hydroxylated m-ZrO$_2$($\bar{1}$11) at a bridging OH coverage of 4.5 nm⁻², surface O atom (bonded to H and Zr; accepting an H bond from N; 0.4 Å above the adsorbate-free surface's top heavy atom) beside intact adsorbed benzotriazole, 0.75 nm⁻² coverage / r2SCAN on r2SCAN+rVV10 geometries (remark: at best metastable, as a reacted form is lower; a bond of the surface opens) / ground-state QTAIM charge of O: -1.29 e / Q$_{Bader}$ of O (final state, incl. core-hole charge): -0.80 e
aqueous cleavage of the Si-O bond of Si(OH)2-O in the ring Si(OH)2O(SiH2O)4 (a cluster model of SiO2) by HF with H3PO4, with 3 extra water molecules treated explicitly, 1 mol L⁻¹ preassembled etchant, via an associative pathway / ωB97M-V/SMD//B3LYP-D4 (remark: this method missed its lab check) / Gibbs free energy barrier at 25 °C (largest rise from the reactants or any preceding minimum): 44.4 kJ mol⁻¹ / log₁₀(k$_{TST}$/s⁻¹) per bond (25 °C, [preassociated etchant] = 1 M): 5.0
amorphous In-Ga-Zn oxide (In:Ga:Zn = 2:1:2), O atom (bonded to 2 In and 2 Zn at 1.95 to 2.21 Å), defect-free, quenched sample 6 / r2SCAN with semicore states (remark: such values missed their lab check; a learned potential made the glass) / C_Q (e²qQ/h) of ¹⁷O: 1.38 MHz
MoSi$_2$ (space group No. 139), unsupported 1.19-nm-thick nanosheet with (101) faces, made, 12-atomic-layer slab, Si-terminated on both sides, unrelaxed spacing of 0.99 Å to the subsurface Mo layer, ordered N adlayer of 7.4 atoms/nm² on the top surface / RPBE on rescaled r2SCAN geometries (remark: partly reconstructed from the ideal cut) / density of states at the Fermi energy per conductor atom: 0.481 states/(eV atom)
gas-phase reaction CH3CH2NCH2 → CH2NCH2 + CH3 / rev-vdW-DF2//PBE0-D3(BJ) (remark: not checked against measurements) / molar reaction enthalpy at 298 K: 312.6 kJ mol⁻¹
hexagonal La$_2$O$_3$, tin-for-lanthanum substitution, total magnetic moment 0 μB for q = +1 and 1 μB for q = 0, metastable configuration at q = +1 / DD-r2SCAN (remark: one charge is never the lowest (negative U)) / mass-weighted displacement ΔQ between charge states +1 and 0: 3.64 amu^½ Å / ΔR$_{max}$ between charge states +1 and 0: 0.20 angstrom
Si–Si bond cleavage in the silicon cluster model SiH(OH)$_2$-SiH$_3$ by OH⁻ in the presence of N(CH$_3$)$_4$⁺ in aqueous solution, with 3 extra water molecules treated explicitly, 1 mol L⁻¹ preassembled etchant, via an associative pathway / PBE0-D3(BJ)/SMD//B3LYP-D4 (remark: this method missed its lab check) / Gibbs free energy of association of the separated reactants into the reactant complex at 25 °C: -25.7 kJ mol⁻¹ / relative Gibbs energy of intermediate 1 (adduct, 25 °C, separated reactants = 0): 6.0 kJ mol⁻¹ / Gibbs energy change from the separated reactants to transition state 2 (Si–Si bond scission) at 25 °C: 11.6 kJ mol⁻¹ / G$_{rel}$ of intermediate 2 after bond scission and attachment of a new group to the center (25 °C, reference: separated reactants): -29.4 kJ mol⁻¹ / TS3 free energy referenced to the free reactants (H transfer, 25 °C): -26.3 kJ mol⁻¹ / Gibbs energy ΔG of the post-reactive complex relative to the reactants at infinite separation (25 °C): -112.0 kJ mol⁻¹
wurtzite GaN, nitrogen-on-gallium antisite defect, charge state +3, Cs symmetry / r2SCAN / smallest bond length r(N–N) in the defect center: 1.314 angstrom / net spin magnetic moment: 1 μ_B
OsAl (space group No. 221), freestanding [110]-oriented nanowire, 0.45 nm in diameter,, Al$_3$Os$_2$ per period, 5 atoms in total / r2SCAN (remark: partly reconstructed from the ideal cut; magnetic here, unlike the bulk, perhaps spuriously) / average bond length change upon relaxation from the ideal cut: 3.5 % / largest center-to-center distance between atoms across the nanowire: 3.5 angstrom
the gas-phase addition OsO4 + HBr → OsO3(OH)Br / ωB97X-D3(BJ) / internuclear distance R(H-Br) of the ruptured bond in the reaction product: 2.32 angstrom / Mayer bond order between the formerly bonded H and Br atoms in the product: 0.05 / d(Os–Br) of the new bond in the product: 2.57 angstrom / Mayer bond order between the newly bonded Os and Br atoms in the product: 0.78 / d(H–O) of the new bond in the product: 0.97 angstrom / Mayer bond order between the newly bonded H and O atoms in the product: 0.94
TiN (space group No. 225), hafnium diffusing by the vacancy mechanism, substitutional on the Ti site, paired with V_Ti / optB86b-vdW on r2SCAN geometries (remark: not checked against measurements; activation energies built on it missed their lab check) / 3D migration barrier: 4.65 eV / highest transition-state energy among the impurity hops, referenced to the ground-state impurity–vacancy complex: 4.65 eV
amorphous SiO$_2$ surface model (OH coverage = 4.1 nm⁻²), band of the N-C stretch of CH3 bonded to N (mixed with the N-C stretch of CH2 bonded to C and N; the higher in wavenumber of 2 such; one mode per cell) at the reacting site before the step (O)2Hf(NEtMe)2* + H2O → (O)2Hf(NEtMe)(OH)* + HNEtMe (earlier: Hf(NEtMe)4 binds at O-H and loses NEtMe as HNEtMe, then the grafted group loses NEtMe as HNEtMe to another O-H), 1.5 nm² supercell / PBEsol (remark: not checked against measurements; one small patch, and a learned potential made the glass; rough, from few k-points) / total in-plane IR intensity per cell (both components added): 28 km/mol
hydroxylated monoclinic HfO$_2$($\bar{1}$11), 2.3 terminal and 2.3 bridging OH groups per square nanometre, recoil ejection of Hf from the surface, T = 0 K, cell area A = 1.31 nm², outward recoil ⊥ surface, Hf bound to 6 substrate O atoms, height −2.28 Å relative to the topmost atom / r2SCAN molecular dynamics (remark: not checked against measurements; it probably comes clear as an ion, and the cost of making it neutral is counted; may be off, as the trajectory didn't conserve energy well) / kinetic energy left in the outward centre-of-mass motion of HfO$_2$(OH) once free of the surface, estimated for a recoil of 22.24 eV: 0.58 eV
wurtzite ZnO (space group No. 186), palladium-for-zinc substitution, charge +1, spin 3/2, about C3v symmetry, nucleus: O with 3 Zn at 2.01 Å and 1 Pd at 2.06 Å, 2.06 Å from the atom with the most spin / r2SCAN on HSE06 geometries (remark: in a test radical the isotropic part was over 25% off the all-electron value) / ¹⁷O isotropic hyperfine coupling constant: -28.6 MHz / anisotropic ¹⁷O hyperfine coupling constant b (A∥ = a + 2b): -10.9 MHz
diffusion of the Ti self-interstitial along the (011) twin boundary in C54 TiSi2, taking a as the shortest and c as the longest cell axis / PBEsol (remark: not checked against measurements; a path might leave an antisite behind) / migration barrier in the easiest direction minus the bulk's, plus the segregation energy: -1.66 eV
unsupported 6-cation-layer (111) slab cleaved from ferroelectric o-HfO$_2$ (Pca21), polar c axis, 1×2 cell, 2 OH⁻ on the P+ face, 2 H⁺ on the P− face and 1 Si_Hf per 90 Å², Si in the P+ surface cation layer / one-shot HSE06 on r2SCAN+rVV10 orbitals and geometries (remark: not checked against measurements; sensitive to the arrangement of H; the k-mesh can miss a band edge) / ionization energy (IE) of the surface toward which the polarization points: 7.63 eV / ionization potential of the negatively polarized surface: 7.05 eV / P+ surface electron affinity: 2.01 eV / depth of the conduction band minimum below the vacuum level of the negative polar face: 1.44 eV / calculated energy band gap (counting any surface states): 5.61 eV
gas-phase dissociation TaCl(NMe2)⁺ → TaCl + NMe2⁺ (rearranged) / ωB97M-V//ωB97X-D3(BJ) (remark: not checked against measurements; a ground state's spin is unsure) / dissociation energy at 0 K: 3.21 eV
hcp Ru(0001) / 4 atomic planes of bcc Nb(110) / hcp Ru(0001) junction, bottom/middle/top, surface cell ratio 11:9:11, ε$_{max}$ = 0.2%, in-plane rotation of close-packed rows between adjacent crystals 5° (lower interface), 5° (upper interface) / r2SCAN + Landauer transport (remark: this method missed its lab check on sharp joins of pure metals; an idealized interface) / specific resistance (resistance × area): 1.33 fΩ m² / ⟨R⟩, average electron reflection probability: 69.2 % / Landauer G/A: 0.5209 ×10¹⁵ S/m²
In-Ga-Zn oxide (amorphous, 1:4:1 metal atomic ratio), Ga atom (bonded to 5 O; 2.87 Å from the defect) at an O vacancy holding two H (charge 0; as two H on metals; the missing O was bonded to 1 In, 1 Ga and 1 Zn; nearest metals Zn at 2.1 Å, Ga at 2.2 Å, In at 2.6 Å, Ga at 2.8 Å and Zn at 3.1 Å) / r2SCAN (remark: not checked against measurements; a learned potential made the glass; with the core hole its sign may differ) / ΔE$_B$(Ga 1s, initial state) with respect to the pristine-film Ga average: -0.01 eV / change in the atom's initial-state Ga 1s binding energy on introducing the defect: 0.07 eV
interstitial O near the interface of Si4O5N2 on Si(001), 2.3 Å into the Si from interface 1, bonded to 2 Si at charge 0 / r2SCAN (remark: one site in one model; shallow levels aren't counted) / stable charge state throughout the Si band gap: 0.00 e
V_Al near the Al$_2$O$_3$/Al$_{0.25}$Ga$_{0.75}$N(0001) interface, Al$_{0.25}$Ga$_{0.75}$N (0001) Ga-face against Al$_2$O$_3$, interface 1, 6.0 Å into Al$_{0.25}$Ga$_{0.75}$N, site bonded to 4 N / TASK (remark: one site in one model; a broken-symmetry spin state; the same calculation in HSE06 missed its lab check) / effective correlation energy U_eff at charge state 0: 0.86 eV
Al$_3$Y (space group No. 194), vacancies created by randomly removing Al atoms, concentration 8% on the aluminum sublattice, 6.2 per 100 sites overall / LDA on PBEsol geometries / N(E$_F$): 0.43 states/(eV atom)
amorphous Ga$_2$O$_3$, Ga atom (bonded to 5 O at 1.88 to 2.02 Å), quenched structure 6, no defects / r2SCAN with semicore states (remark: such values missed their lab check; a learned potential made the glass; the sign means little, as η is near 1) / ⁷¹Ga C_Q: -13.6 MHz
TS1 of aqueous Si-Si oxidation by HO$_2$⁻ in the Si cluster model SiH(SiH$_3$)$_2$-SiH$_3$, 1 further explicit water, etchant at 1 mol/L, multistep oxidation; at this point: Si-O forms / ωB97M-V/SMD//B3LYP-D4 / WBI of the Si–Si bond to the leaving group: 0.98 / net atomic charge of the silicon centre from intrinsic atomic orbitals: 0.02 e / leaving Si atom charge (IAO): 0.47 e
wurtzite AlN, hafnium-for-aluminum substitution, overall spin moment 0 μB when the defect charge is +1, 1 μB when it is 0 / HISS (remark: this method missed its lab check) / (1+/0) CTL above the VBM: 5.48 eV / (1+/0) CTL below the CBM: 1.14 eV
Ga-Zn-O in the amorphous phase (Ga:Zn at. ratio 2:1), Ga atom (bonded to 4 O; 3.28 Å from the defect) at interstitial H (charge +1; as a hydroxyl; nearest metals Ga at 2.4 Å, Zn at 2.4 Å, Ga at 2.6 Å, Ga at 3.1 Å and Ga at 3.3 Å) / LAK on r2SCAN geometries (remark: such values missed their lab check; a learned potential made the glass) / ⁷¹Ga C_Q: -8.7 MHz
cubic Y2O3 (space group Ia-3), Ge on Y's site next to N on O's site, charge +1, spin 1/2, on the Y site with 6 O at a mean 2.28 Å, about C1 symmetry, nucleus: O with 4 Y at 2.19 to 2.31 Å, 4.69 Å from the atom with the most spin / PBEsol on HSE06 geometries / ¹⁷O isotropic hyperfine coupling constant: -3.40 MHz / anisotropic ¹⁷O hyperfine coupling constant b (A∥ = a + 2b): -2.05 MHz / quadrupolar coupling constant χ of oxygen-17: -0.73 MHz / ∫(ρ↑ − ρ↓) dV over the atom's Voronoi cell: 0.012 electrons
Al–P bond cleavage in Al(OH)$_2$(H$_2$O)-PH$_2$ (a cluster model of AlP) by H$_3$PO$_4$ in aqueous solution, 1 M etchant, 3 more waters treated explicitly, bond from the metal to the incoming group forms first / LC-ωPBE-D3(BJ)/SMD//B3LYP-D4 (remark: this method missed its lab check; the change with temperature is unreliable; the metal has fewer neighbors than in many solids, so may react far more easily than its film; the metal may hold too few waters; ωB97M-V's barriers on metals are below measured ones) / base-10 logarithm of the per-bond Eyring rate in s⁻¹ at 80 °C and an etchant concentration of 1 mol L⁻¹: 9.7 / base-10 logarithm of the per-bond Eyring rate in s⁻¹ at 160 °C and an etchant concentration of 1 mol L⁻¹: 9.5
bare Ge(100)-p(2×2) surface with asymmetric dimers, one impact of a neutral 50 eV Ar atom, normally incident on a substrate at 0 K, aimed 0.1 Å off the outermost germanium atom, along a line 0.10 Å from top-layer germanium and 1.87 Å from germanium 1.6 Å beneath the top / r2SCAN molecular dynamics (remark: not checked against measurements; the slab is thin for this impact; one trajectory, not a mean) / exit angle of the Ge ejected from the back (from the normal, the lower of its 2 distinct values): 17 degrees / exit angle of the Ge ejected from the back (from the normal, the higher of its 2 distinct values): 67 degrees
an O vacancy in amorphous In-Ga-Zn oxide (In:Ga:Zn = 3:2:1), 174-atom sample no. 6, Fermi level at the conduction band minimum, against ½O2 / HISS (remark: a learned potential made the glass; not checked against measurements) / minimum formation energy among the sites for charge +2: 2.37 eV
W$_2$C (space group No. 162), iridium hopping between interstitial positions / optB86b-vdW on r2SCAN geometries (remark: not checked against measurements) / migration barrier within the (001) plane: 1.25 eV / 3D migration barrier: 2.48 eV / formation energy of the highest transition state for Ir migration, referenced to bulk Ir: 5.93 eV
initially bare 4H-SiC(11-20), after adsorbing 14.9 H per nm², reaction 1/2 H2(g) → H(surface), 1.07 nm² cell / HSE06//r2SCAN+rVV10 (remark: r2SCAN+rVV10 missed its lab check on metals) / integral reaction energy at this coverage, averaged from zero coverage: -1.31 eV / ΔE$_r$ averaged over the coverage interval starting at 11.2 nm⁻² and ending at this coverage: -1.33 eV